DFT results

r²SCAN+rVV10 with independent particles and r²SCAN+rVV10's gap, where absorption reaches 1 per μm predicts that RbMgAs (space group P4/nmm) (remark: by direct transitions alone, 0.14 eV above the indirect gap) has a photon energy at which the absorption coefficient reaches 1 μm⁻¹ of 1.79 eV.

r²SCAN+rVV10 with independent particles and r²SCAN+rVV10's gap, where absorption reaches 1 per μm gives CsBrF6 (space group R-3) (gap: own, wavelength: 589, thickness: 500) a photon energy at which the absorption coefficient reaches 1 μm⁻¹ of 4.30 eV.

r²SCAN with independent particles and HSE06's gap, where absorption reaches 1 per μm gives HfZrO2Se2 (space group No. 160) (remark: by direct transitions alone, 0.27 eV above the indirect gap) a photon energy at which the absorption coefficient reaches 1 μm⁻¹ of 2.52 eV.

r²SCAN with independent particles and r²SCAN's gap, where absorption reaches 1 per μm gives In3OBr (space group No. 160) (gap: own, wavelength: 589, thickness: 500) a photon energy at which the absorption coefficient reaches 1 μm⁻¹ of 1.23 eV.

r²SCAN+rVV10 with independent particles and HSE06's gap, where absorption reaches 1 per μm predicts that NaBaCuO3 (space group Cmcm) (remark: by direct transitions alone, 0.06 eV above the indirect gap) has a photon energy at which the absorption coefficient reaches 1 μm⁻¹ of 1.77 eV.

r²SCAN+rVV10 with independent particles and HSE06's gap, where absorption reaches 1 per μm gives K2PdC2 (space group No. 164) (remark: by direct transitions alone, 0.03 eV above the indirect gap) a photon energy at which the absorption coefficient reaches 1 μm⁻¹ of 2.32 eV.

r²SCAN with independent particles and optB86b-vdW's gap, where absorption reaches 1 per μm predicts that TaI2Cl2 (space group No. 71) (remark: 0.62 eV above the gap) has a photon energy at which the absorption coefficient reaches 1 μm⁻¹ of 1.65 eV.

r²SCAN with independent particles and HSE06's gap, where absorption reaches 1 per μm gives TiGe2N4 (space group R-3) (remark: by direct transitions alone, 0.60 eV above the indirect gap) a photon energy at which the absorption coefficient reaches 1 μm⁻¹ of 3.92 eV.

an independent-particle absorption spectrum (r²SCAN, shifted to HSE06's gap) predicts that hexagonal yttrium orthoaluminate (space group No. 194) (remark: by direct transitions alone, 0.56 eV above the indirect gap) has a photon energy at which the absorption coefficient reaches 1 μm⁻¹ of 5.91 eV.

r²SCAN with independent particles and HSE06's gap, where absorption reaches 1 per μm predicts that Sr2NbN3 (space group Cmc21) (remark: by direct transitions alone, 0.26 eV above the indirect gap) has a photon energy at which the absorption coefficient reaches 1 μm⁻¹ of 3.67 eV.

r²SCAN+rVV10 with independent particles and HSE06's gap, where absorption reaches 1 per μm gives NaBa2CuO4 (space group No. 139) (remark: by direct transitions alone, 0.54 eV above the indirect gap) a photon energy at which the absorption coefficient reaches 1 μm⁻¹ of 2.83 eV.

r²SCAN+rVV10 with independent particles and HSE06's gap, where absorption reaches 1 per μm predicts that SbAsP2 (space group No. 8) has a photon energy at which the absorption coefficient reaches 1 μm⁻¹ of 0.60 eV.

r²SCAN+rVV10 with independent particles and HSE06's gap, where absorption reaches 1 per μm gives Hg4SiS6 (space group No. 9) a photon energy at which the absorption coefficient reaches 1 μm⁻¹ of 1.33 eV.

r²SCAN with independent particles and HSE06's gap, where absorption reaches 1 per μm gives tin monoxide (space group No. 202) (remark: by direct transitions alone, 0.11 eV above the indirect gap) a photon energy at which the absorption coefficient reaches 1 μm⁻¹ of 3.44 eV.

an independent-particle absorption spectrum (r²SCAN, shifted to HSE06's gap) predicts that CsSbO2 (space group C2/c) (remark: by direct transitions alone, 0.05 eV above the indirect gap) has a photon energy at which the absorption coefficient reaches 1 μm⁻¹ of 3.47 eV.

r²SCAN+rVV10 with independent particles and HSE06's gap, where absorption reaches 1 per μm predicts that MgBe2Cl6 (space group C2) (gap: HSE06, wavelength: 589, thickness: 500) (remark: by direct transitions alone, 0.14 eV above the indirect gap) has a photon energy at which the absorption coefficient reaches 1 μm⁻¹ of 7.35 eV.